First-principles data

At the rigid-ion Morse (force field) level, LiMgFeO3 (Imm2) shows a volume of 8.8 Å³ per atom. According to vdW-DF3-opt2, HfOI2 (R3m) (at 0.5 GPa) has a volume of 23.4 Å³ per atom. According to MACE-MPA-0 (machine-learned potential), GeSi5 (C222) (+1.5% biaxial strain in the (001) plane) has a volume of 21.2 Å³ per atom. According to PBEsol, LaIr3Ni2 (P6/mmm) has a volume of 15.9 Å³ per atom. According to PBEsol, SrAg2SnS4 (I222) (-0.8% uniaxial strain along [010]) has a volume of 23.0 Å³ per atom. According to B1WC, CdZn2Se3 (P3m1) has a volume of 24.1 Å³ per atom. At the r²SCAN level, In4Co (Ibam) shows a volume of 22.4 Å³ per atom. According to HSE06, SrMg2Cu2 (I4/mmm) has a volume of 22.9 Å³ per atom. At the PBEsol level, LiOsSb2O6 (R3) shows a volume of 12.2 Å³ per atom. According to PBEsol, Y3C2 (R-3m) (+0.8% biaxial strain in the (11-20) plane) has a volume of 20.9 Å³ per atom. According to EAM (force field), Ta4Pd (I4/m) (at 10 GPa) has a volume of 17.0 Å³ per atom. At the PBEsol level, Cd2ZnS3 (Cc) shows a volume of 22.8 Å³ per atom.